formula & system & theory & remark & result \\
\hline
Ga vacancy (V_Ga) near the heterojunction of pseudomorphic Al$_{0.25}$Ga$_{0.75}$N with GaN(0001) & 1.6 Å deep in GaN from interface 2, the N-polar (000$\bar{1}$) face of GaN in contact with Al$_{0.25}$Ga$_{0.75}$N, 4-fold N coordinated & hybrid DFT (HSE06) & one site in one model; a metastable level; a broken-symmetry spin state; this method missed its lab check & vertical level above valence band of GaN (charge +1 to 0) 1.07 eV; relaxation energy after the vertical transition (charge +1 to 0) 0.36 eV; vertical level above valence band of GaN (charge 0 to +1) 0.36 eV; relaxation energy after the vertical transition (charge 0 to +1) 0.35 eV; mass-weighted displacement ΔQ between the charge states (+1/0) 1.5 amu^½ Å \\
Ga vacancy near the Al$_2$SiO$_5$/GaN(0001) interface & 4.1 Å deep in GaN from interface 2, the N-polar (000$\bar{1}$) face of GaN in contact with Al$_2$SiO$_5$, 4-fold N coordinated & hybrid DFT (HSE06) & one site in one model; the defect moves or rebonds away from this site; not converged with the cell's size; this method missed its lab check; includes rebonding & vertical level above valence band of GaN (charge +3 to +2) 2.36 eV; relaxation energy after the vertical transition (charge +3 to +2) 1.32 eV; vertical level above valence band of GaN (charge +2 to +3) 0.03 eV; relaxation energy after the vertical transition (charge +2 to +3) 1.01 eV; mass-weighted displacement ΔQ between the charge states (+3/+2) 6.3 amu^½ Å \\
O_i near the Al$_2$O$_3$/GaN(0001) interface & 0.1 Å into the amorphous Al2O3 from interface 2, the N face, (000-1), of GaN against Al2O3, bonded to 3 Al at charge 0, bonded to 3 Al at charge -2 & hybrid DFT (HSE06) & one site in one model; a metastable level; includes a wider rearrangement of the stack; the defect moves or rebonds away from this site; not converged with the cell's size; its depth differs with its charge; this method missed its lab check; includes rebonding & vertical level above valence band of GaN (charge -1 to -2) 3.32 eV; relaxation energy after the vertical transition (charge -1 to -2) 2.22 eV; mass-weighted displacement ΔQ between the charge states (-1/-2) 6.5 amu^½ Å \\
Ga vacancy (V_Ga) near the heterojunction of pseudomorphic Al$_{0.5}$Ga$_{0.5}$N with GaN(0001) & depth 3.6 Å in GaN, interface 1 = Ga-polar (0001) GaN meeting Al$_{0.5}$Ga$_{0.5}$N, 4 N nearest neighbours & hybrid DFT (HSE06) & one site in one model; this method missed its lab check & vertical level above valence band of GaN (charge 0 to -1) 1.84 eV; relaxation energy after the vertical transition (charge 0 to -1) 0.45 eV; vertical level above valence band of GaN (charge -1 to 0) 0.90 eV; relaxation energy after the vertical transition (charge -1 to 0) 0.49 eV; mass-weighted displacement ΔQ between the charge states (0/-1) 1.7 amu^½ Å \\